DFT results

## ordered In₀.₈Ga₀.₂P₀.₈Sb₀.₂ in Imm2, no. 44
DFT-HSE06 results
minimum optical phonon frequency ω_min at the Γ point (imaginary modes negative): 40.96 cm⁻¹

## ordered BeMgSe₁.₅Te₀.₅ in R3m, no. 160, ε_[11̄00] = -2%, uniaxial
DFT-PBEsol results
remark: without LO-TO splitting
highest phonon wavenumber at q = 0 (without LO–TO splitting): 546 cm⁻¹

## AuPd in Pmmn, no. 59, keeping the AuCu lattice
AM05 results
remark: doubtful: it relaxed to a cell whose proportions differ from the given one's by over 8%
N(E) within ~0.2 eV of EF: 0.748 states/eV per atom
⟨vF⟩: 4.258 10⁵ m/s

## Rb₂ScInBr₆ in R3, no. 146, keeping the K₂ScInBr₆ lattice
DFT-HSE06 results
calculated Eg (direct): 3.178 eV

## ordered GeS₀.₅Se₀.₂₅Te₀.₂₅ in Cm, no. 8, P = 0.5 GPa
DFT-HSE06 results
calculated Eg (direct): 0.508 eV

## BaVN₃ in Cmcm, no. 63, P = 16 GPa
DFT-PBEsol results
volume per atom: 13.3 A^3/atom

## Hf2WAl3 in R-3m
DFT-HSE06 results
minimum optical phonon frequency ω_min at the Γ point (imaginary modes negative): 106.3 cm⁻¹

## Cd₃S₂Se in Immm, no. 71, P = 0.5 GPa
DFT-HSE06 results
calculated Eg (direct): 0.702 eV